DFT results

compound, symmetry, method, result
CeCd3P3, P63/mmc, DFT (r2SCAN), me* (∥ ab) 6.5 mₑ; conduction-band effective mass along c 17 mₑ
orthorhombic Cr₂RhIr₅, "Amm2, orthorhombic", DFT (r2SCAN), electron occupation of the 3d subshell per chromium atom 5.0; normalized first moment of the occupied Cr 3d projected density of states about EF -2.47 eV; electron occupation of the 4d subshell per rhodium atom 8.2; normalized first moment of the occupied Rh 4d projected density of states about EF -3.54 eV; electron occupation of the 5d subshell per iridium atom 7.8; normalized first moment of the occupied Ir 5d projected density of states about EF -3.93 eV
tetragonal Sr₂Rh₃IrSn₄, "P4̄m2, tetragonal", DFT (r2SCAN), density of electronic states at εF 0.48 per eV per atom
orthorhombic HfRhAu₂, "Pmmn, orthorhombic", DFT (r2SCAN), Hf 5d partial density of states at the Fermi level per eV per Hf atom 0.61; Rh 4d partial density of states at the Fermi level per eV per Rh atom 0.58; Au 5d partial density of states at the Fermi level per eV per Au atom 0.077
orthorhombic Ti₂S, "Pnma, orthorhombic", DFT (r2SCAN), worst-axis ρ0λ 20.6 ×10⁻¹⁶ Ω m²
monoclinic CrMoO₄Cl, "C2/m, monoclinic", hybrid DFT (HSE06), maximum absolute site-projected moment within Cr spheres 2.43 Bohr magnetons
monoclinic ZnSbF₅, "C2/c, monoclinic", DFT (r2SCAN), electron occupation of the 3d subshell per zinc atom 9.9; occupied Zn 3d band center relative to the valence band maximum -3.56 eV; electron occupation of the 5s subshell per antimony atom 1.7; occupied Sb 5s band center relative to the valence band maximum -5.09 eV; electron occupation of the 5p subshell per antimony atom 1.1; occupied Sb 5p band center relative to the valence band maximum -4.10 eV
tetragonal YScMn₂Si₂, "P4mm, tetragonal", DFT (r2SCAN), 400–700 nm absorption cross section per volume of a sphere in water in the small-particle limit 16 μm²/μm³; 700–1350 nm absorption cross section per volume of a sphere in water in the small-particle limit 4.7 μm²/μm³
tetragonal ordered CrMnFeGe₀.₅Si₀.₅, "P4̄m2, tetragonal", DFT (r2SCAN), Cr 3d partial density of states at the Fermi level per eV per Cr atom 0.78; Mn 3d partial density of states at the Fermi level per eV per Mn atom 0.56; Fe 3d partial density of states at the Fermi level per eV per Fe atom 0.96; Ge 4s partial density of states at the Fermi level per eV per Ge atom 0.041; Ge 4p partial density of states at the Fermi level per eV per Ge atom 0.14; Si 3p partial density of states at the Fermi level per eV per Si atom 0.30
tetragonal ScNb₄Mn₅, "P4/mmm, tetragonal", DFT (r2SCAN), Im ε_inter at ħω = 0.5 eV 64; Im ε_inter at ħω = 0.75 eV 49; Im ε_inter at ħω = 1 eV 35; Im ε_inter at ħω = 1.25 eV 31; Im ε_inter at ħω = 1.5 eV 31; Im ε_inter at ħω = 2 eV 30
tetragonal Ti₄WCo₃, "P4/mmm, tetragonal", r2SCAN with spin–orbit coupling, W orbital moment for magnetization along the c axis 0.003 Bohr magnetons; m_orb(W) for M ∥ [110] 0.013 Bohr magnetons
Zr3CoNi, C2/m, DFT (r2SCAN), ħω_p 2.70 eV; root-mean-square Fermi velocity 2.48 ×10⁵ m/s; ρ0 × λ 17.7 ×10⁻¹⁶ Ω m²; lowest Drude plasma frequency 2.47 eV; max. plasma freq. 2.90 eV; product of resistivity and electron mean free path along the most favourable axis 16.0 ×10⁻¹⁶ Ω m²
La3O3(PO4), C2/m, DFT (r2SCAN), electron DOS effective mass 0.97 mₑ; effective DOS Nc (T = 300 K) 2.4e+19 cm⁻³; E_CB2 − E_CB1 0.36 eV; hole eff. mass 6.5 mₑ; hole DOS effective mass 7.4 mₑ; NV (300 K) 5.1e+20 cm⁻³
monoclinic Sr₂Ca₃Pt₄, "P2₁/c, monoclinic", DFT (r2SCAN), ħω_p 2.32 eV; root-mean-square Fermi velocity 3.80 ×10⁵ m/s; ρ0 × λ 37.6 ×10⁻¹⁶ Ω m²; lowest Drude plasma frequency 2.15 eV; max. plasma freq. 2.61 eV; product of resistivity and electron mean free path along the most favourable axis 30.0 ×10⁻¹⁶ Ω m²
triclinic CrTi₆O₁₂, "P1̄, triclinic", r2SCAN+U shifted to the HSE06 gap, static index of refraction (electronic only) 2.58; high-frequency dielectric constant 6.66; refractive index at a wavelength of 589 nm 2.27; optical anisotropy Δn in the long-wavelength limit 0.154; Δn at 589 nm 0.234; photon energy at which the direct absorption coefficient reaches 1 μm⁻¹ 1.33 eV
tetragonal BaMg₂CoGa, "P4/mmm, tetragonal", DFT (r2SCAN), principal EFG component Vzz at the Ba site 0.15 ×10²¹ V/m²; electric field gradient asymmetry η at the barium nucleus 0.00; unsigned quadrupole coupling constant (QCC) of Ba 0.873 MHz; highest Ba NQR frequency 0.436 MHz; principal EFG component Vzz at the Mg site -3.27 ×10²¹ V/m²; electric field gradient asymmetry η at the magnesium nucleus 0.38
La2SeCl2, R-3m, r2SCAN+rVV10, principal EFG component Vzz at the La site 1.14 ×10²¹ V/m²; electric field gradient asymmetry η at the lanthanum nucleus 0.00; unsigned quadrupole coupling constant (QCC) of La 5.69 MHz; highest La NQR frequency 1.22 MHz; principal EFG component Vzz at the Se site 1.60 ×10²¹ V/m²; electric field gradient asymmetry η at the selenium nucleus 0.00
orthorhombic BiAlGeO₅, "Pbam, orthorhombic", DFT (r2SCAN), K/G 1.93; longitudinal sound velocity 6.47 km s⁻¹; transverse acoustic velocity 3.58 km s⁻¹; average sound velocity 3.99 km s⁻¹; Debye temp. 530 K; minimum lattice thermal conductivity κ_min 1.5 W/(m K)
tetragonal LaAgAsF, "P4/nmm, tetragonal", DFT (r2SCAN), electron DOS effective mass 0.22 mₑ; effective DOS Nc (T = 300 K) 2.5e+18 cm⁻³; E_CB2 − E_CB1 0.59 eV; hole eff. mass 0.32 mₑ; hole DOS effective mass 0.90 mₑ; NV (300 K) 2.2e+19 cm⁻³
Ti3V2Mo3, Immm, DFT (r2SCAN), Im ε_inter at ħω = 3 eV 18; Im ε_inter at ħω = 5 eV 13
FrAgF3, I4/mcm, DFT (r2SCAN), E_form -2.04 eV atom⁻¹
rhombohedral HgHfS₂, "R3m, rhombohedral", r2SCAN+rVV10, energy separation between the two highest valence bands 2.66 eV
MgSbF5, P21/c, DFT (r2SCAN), unsigned quadrupole coupling constant (QCC) of Sb 308 MHz; highest Sb NQR frequency 92.4 MHz
rhombohedral Sc₂FeAl₃, "R3̄m, rhombohedral", DFT (r2SCAN), worst-axis ρ0λ 13.8 ×10⁻¹⁶ Ω m²; current spin polarization 24 %
K3TeF, Pm-3m, r2SCAN+rVV10, electron occupation of the 3p subshell per potassium atom 6.0; occupied K 3p band center relative to the valence band maximum -13.57 eV; electron occupation of the 5s subshell per tellurium atom 1.8; occupied Te 5s band center relative to the valence band maximum -8.94 eV; electron occupation of the 5p subshell per tellurium atom 5.3; occupied Te 5p band center relative to the valence band maximum -0.53 eV
trigonal Cs₃PmSb₂O₆, "P3̄m1, trigonal", DFT (r2SCAN), hole effective mass in the ab plane 1.1 mₑ; mh* along c 1.8 mₑ
tetragonal K₄PdO₄, "I4/m, tetragonal", hybrid DFT (HSE06), theoretical Eg 0.00 eV
trigonal V₂W₃Cr₄, "P3̄m1, trigonal", DFT (r2SCAN), V 3d partial density of states at the Fermi level per eV per V atom 0.50; W 5d partial density of states at the Fermi level per eV per W atom 0.29; Cr 3d partial density of states at the Fermi level per eV per Cr atom 0.42
orthorhombic CaAu₄Zn, "Cmcm, orthorhombic", DFT (r2SCAN), real part of the dielectric function at 633 nm -18; ε″(633 nm) 12
orthorhombic MnFe₂B₄, "Immm, orthorhombic", DFT (r2SCAN), real part of the dielectric function at 633 nm 4.2; ε″(633 nm) 24
orthorhombic AgBi₂CuSe₄, "Pmn2₁, orthorhombic", r2SCAN shifted to the HSE06 gap with spin–orbit coupling, refractive index for 589 nm light polarised parallel to the a-axis 3.11; b-axis refractive index at 589 nm 3.40; refractive index n in the crystallographic c direction at λ = 589 nm 3.63
triclinic Sm(IO₃)₃·2H₂O, "P1̄, triclinic", r2SCAN+rVV10, average Bader charge of Sm 2.34 e; average Bader charge of H 0.63 e; average Bader charge of I 2.72 e; average Bader charge of O -1.18 e